DFT results

At the r²SCAN+rVV10 level, the reaction Hf(CH3COO)4* → Hf vacancy + Hf(CH3COO)4(g) at a top Hf atom (originally bonded to 6 F; already out on the surface, 6.3 Å from its lattice site) on fluorinated monoclinic HfO2(-111), with 18.3 F per nm² (in a rebuilt form of the surface, 1.31 nm² cell) (remark: not checked against measurements; crowded by its periodic images; includes a rearrangement of the surface; the surface has many rebuilt forms, and lower ones may exist; the surface is metastable, as it has a lower form) shows an energy to desorb the etch product of 4.49 eV.
At the ωB97M-V//r²SCAN+rVV10 level, the reaction Al(tfac)3* → Al vacancy + Al(tfac)3(g) (tfac = trifluoroacetylacetonate) at a top Al atom (originally bonded to 5 F) on fivefold-coordinated site on the α-AlF3 (01-12) surface (A = 1.92 nm² per surface cell) (remark: not checked against measurements; a state may be metastable; crowded by its periodic images) shows an energy to desorb the etch product of 3.66 eV.